Calculated properties

monoclinic hafnium(IV) oxide in P2<sub>1</sub>/c, vacant oxygen site (Va<sub>O</sub>), charge +1, spin 1/2, on the O site with 3 Hf at a mean 2.08 Å, about C1 symmetry, nucleus: O with 4 Hf at 2.11 to 2.29 Å, 6.03 Å from the atom with the most spin
functional: HSE06
isotropic ¹⁷O hyperfine coupling a: -13.7 MHz
axial ¹⁷O hyperfine coupling b (A∥ = a + 2b): -1.48 MHz
quadrupole coupling eQVzz/h of ¹⁷O: -1.07 MHz
field-gradient asymmetry η: 0.51
net spin on the atom (in its Voronoi cell): 0.010 electrons
net s spin on the atom (in its PAW sphere): 0.002 electrons

gas-phase reaction GeH2F2 → GeH2F + F
functional: ωB97M-V//PBE0-D3(BJ)
bond dissociation enthalpy at 298 K: 534.5 kJ/mol
Gibbs energy of reaction at 298 K and 1 bar: 491 kJ/mol
Gibbs energy of reaction at 500 K and 1 bar: 462 kJ/mol
Gibbs energy of reaction at 700 K and 1 bar: 432 kJ/mol

vapor-phase elimination of atomic F from TaF(NH<sub>2</sub>) to give Ta(NH<sub>2</sub>)
functional: CCSD(T)//ωB97X-D3(BJ)
remark: not checked against measurements; a ground state's spin is unsure
bond dissociation energy at 0 K: 6.52 eV

self-trapped holes (a peroxide at charge +2) in amorphous In-Ga-Zn oxide (In:Ga:Zn = 1:4:1), on atoms within a few Å of an O site at the top of the valence band, originally bonded to Ga at 1.84 Å, Zn at 2.04 Å, Ga at 2.18 Å, In at 2.27 Å
functional: HISS
remark: a learned potential made the glass; not checked against measurements, and a related check on crystals missed; one site in one model; includes a lasting rearrangement of the glass
transition level below conduction band (+2/0): 2.32 eV
transition level above valence band (+2/0): 1.49 eV

beta-gallium sesquioxide, erbium on the gallium site (Er<sub>Ga</sub>), 4i site, CN = 6 (O), d<sub>avg</sub> = 2.00 Å, each μ equal to that of the pure element
functional: r2SCAN with HSE06 band edges
remark: the guest's 4f shell is frozen; not checked against measurements
formation energy with Fermi level in mid gap: -3.46 eV
most stable charge with Fermi level in mid gap: 0.00 e

decomposition of adsorbed Mo(NH)(CO) to adsorbed Mo(NH) and CO over the Mo/N-terminated (001) surface of β-Mo<sub>2</sub>N
functional: r2SCAN+rVV10//rev-vdW-DF2
remark: this method puts whole depositions too far uphill; the program warned about an electronic state
reaction energy (each species adsorbed separately): 0.68 eV

adsorbed layer of N atoms on Si-terminated NbSi<sub>2</sub>(10-12), lateral cell area: 1.53 nm²
functional: rev-vdW-DF2
remark: the surface itself rearranges
work function (11.7 per nm²): 4.92 eV
mean Bader charge per adsorbate (11.7 per nm²): -1.98 e

4H-carborundum, copper on the silicon site (Cu<sub>Si</sub>), 4H polytype, charge 0, spin 3/2, on the hexagonal site of Si, about C3v symmetry, nucleus: Si with 4 C at 1.86 to 1.90 Å, 3.1 Å from the atom with the most spin, mean of 3 alike
functional: HSE06
remark: the isotropic part lacks core polarization
principal ²⁹Si hyperfine value (smallest in size): 3.40 MHz
principal ²⁹Si hyperfine value (middle in size): 5.07 MHz
principal ²⁹Si hyperfine value (largest in size): 5.15 MHz

gas-phase DEA reaction NbOCl + e⁻ → NbCl + O⁻
functional: r2SCAN-D4//ωB97X-D3(BJ)
remark: not checked against measurements
thermochemical threshold energy at 0 K: 6.05 eV

bcc Mo(110) / I4/mmm Al4Ca(100) junction, stacking from bottom to top, 21:3 coincidence cell, strain ≤ 0.8%, close-packed rows rotated by 9° from one crystal to the next
functional: r2SCAN
remark: this method missed its lab check; an idealized interface
work of adhesion (between the lower Mo and the upper Al4Ca): 3.06 J/m²

wurtzite GaN alloyed with Be and Si at 25% and 25% of the cation sites, respectively, zero pressure, one Ga<sub>24</sub>Be<sub>12</sub>Si<sub>12</sub>N<sub>48</sub> SQS
functional: r2SCAN+rVV10
remark: not checked against measurements
static permittivity perpendicular to c (at fixed strain): 9.90
static permittivity along c (at fixed strain): 10.71

InGaZnO4 in P2/m, W on In's site, with its cations ordered, on the In site with 6 O neighbours at a mean 2.19 Å, net spin 0 μB at charge +3 and 1 μB at charge +2
functional: HISS
mass-weighted displacement ΔQ between the charge states (+3/+2): 6.91 amu^½ Å
largest displacement of an atom between the charge states (+3/+2): 0.48 Å